Mo₃Si on Si(110), with Se segregated at the interface
functional: r2SCAN with HSE06 band edges
remark: this method failed its lab check
n-SBH: 0.37 eV
p-SBH: 0.74 eV

TaRu(101)/GaP(110) interface
functional: r2SCAN+rVV10
minimum interfacial distance: 2.41 Å
dipole-induced potential shift at the interface: 0.26 eV

Ba₃GeO(010)/Ba₂ZrS₄(001) interface
functional: r2SCAN+rVV10
interface separation energy: 0.68 J m-2
minimum interfacial distance: 2.63 Å
dipole-induced potential shift at the interface: -0.98 eV

Ni₅Ga₃ on AlN(101̄0)
functional: r2SCAN with HSE06 band edges
remark: this method failed its lab check
n-SBH: 2.63 eV
p-SBH: 2.97 eV

CaMg₂Sb₂(0001)/AlGaAs₂(100) [zincblende (110)] interface
functional: r2SCAN+rVV10
interface separation energy: 0.82 J m-2
minimum interfacial distance: 2.54 Å
dipole-induced potential shift at the interface: -1.23 eV

Rh(111) on NiSi(210) (MnP structure)
functional: r2SCAN+rVV10
remark: this method failed its lab check
work of interfacial separation per unit area: 4.13 J m-2
adhesion energy W_ad (capped at twice the metal's surface energy): 4.13 J m-2
contact angle: 57 deg

P21/c Ag2SiS3(001) on F-43m HoNiSb(110)
functional: r2SCAN+rVV10
interface separation energy: 1.29 J m-2
minimum interfacial distance: 2.27 Å
dipole-induced potential shift at the interface: 0.25 eV

ZrSe₂/PtS₂ heterobilayer
functional: r2SCAN+rVV10 with HSE06 band edges
remark: this method failed a lab check: barrier for holes
valence-band edge of the bottom layer above that of the top layer: -0.904 eV

crystalline Rh₃Cr/HfO₂ interface, with 7 interfacial O atoms per nm²
functional: r2SCAN
remark: a learned potential made the glass; this method failed its lab check
effective work function: 5.386 eV

RbIO₃(112̄0)/InGaSb₂(100) [zincblende (110)] interface
functional: r2SCAN+rVV10
interface separation energy: 0.50 J m-2
minimum interfacial distance: 2.33 Å
dipole-induced potential shift at the interface: -1.41 eV

RuO₂(110)/Ir(001) interface
functional: r2SCAN+rVV10
work of interfacial separation per unit area: 2.51 J m-2
adhesion energy W_ad (capped at twice the metal's surface energy): 2.51 J m-2
contact angle: 107 deg
interlayer distance at the interface: 1.50 Å

Mo2C on SiGe(001)
functional: r2SCAN with HSE06 band edges
remark: this method failed its lab check
n-SBH: 0.66 eV
p-SBH: 0.37 eV

junction between SrSnO₃ and Ba₀.₅Pb₀.₅SnO₃, (001) orientation, at the in-plane lattice constant of PrScO₃
functional: a dielectric-dependent hybrid + spin-orbit coupling
valence-band edge of the first layer above that of the second layer: -0.675 eV
calculated bandgap of the first layer: 4.331 eV
calculated bandgap of the second layer: 3.124 eV

Cu2WS4 on GaGeTe
functional: r2SCAN+rVV10 with HSE06 band edges
conduction-band edge of the top layer above that of the bottom layer: -0.069 eV

Fm-3m TbTe(100) on F-43m GaAs(110)
functional: r2SCAN+rVV10
remark: this method failed a lab check: work of separation
interface separation energy: 0.97 J m-2

R-3m NaHF2(01-12) on P21/c SrBiO3(010)
functional: r2SCAN+rVV10 with HSE06 band edges
valence-band edge of the film above that of the substrate: -4.64 eV
conduction-band edge of the film above that of the substrate: 3.68 eV

MoS₂/SnS₂ heterobilayer
functional: r2SCAN+rVV10
binding energy between the layers: 14.89 meV/Å^2
van der Waals gap: 3.392 Å
interface dipole (ID): 0.04 eV

crystalline IrNb/HfO₂ interface
functional: r2SCAN
remark: a learned potential made the glass
work function of the metal surface exposed by separating the interface: 4.282 eV
rigid work of separation: 3.529 J m-2

AgAlSe₂(110)/MgSiAs₂(110)
functional: r2SCAN+rVV10 with dielectric-dependent hybrid r2SCAN band edges
remark: not checked against measurements
valence-band edge of the film above that of the substrate: -0.76 eV
conduction-band edge of the film above that of the substrate: 0.05 eV

Nb(110)/single-layer α-In₂Se₃ (octahedral In down) junction
functional: r2SCAN+rVV10
remark: the sheet didn't stay whole
unrelaxed W_sep: 5.863 J m-2
equilibrium interlayer distance d_eq: 1.929 Å
contact work function: 4.699 eV
change in E_vac after adding the 2D layer: 0.040 eV

ZrZn on GaN(0001̄)
functional: r2SCAN
γ_int: -0.12 J m-2

Sb_Si substitutional impurity at the CoSi₂(001)∥Si(001) interface, sevenfold-coordinated variant, 1.69×10¹⁴ cm⁻²
functional: r2SCAN
remark: a nearly equal site gives another shift; the contact is strongly strained; the reference site may not be converged; an idealized interface; this method failed its lab check
E(impurity at interface) − E(impurity in bulk Si): -0.64 eV
interfacial segregation energy relative to bulk CoSi₂: -1.03 eV
partitioning energy (bulk CoSi₂ minus bulk Si): 0.38 eV

Im-3m Cr(110) on I-42d CdSiAs2(101)
functional: r2SCAN+rVV10
remark: this method failed a lab check: work of separation
interface separation energy: 1.97 J m-2

Ta₂O₅(111)/Pt(001) interface
functional: r2SCAN+rVV10
remark: this method failed a lab check: a work of adhesion's change between two substrates
work of interfacial separation per unit area: 1.10 J m-2
adhesion energy W_ad (capped at twice the metal's surface energy): 1.10 J m-2
contact angle: 124 deg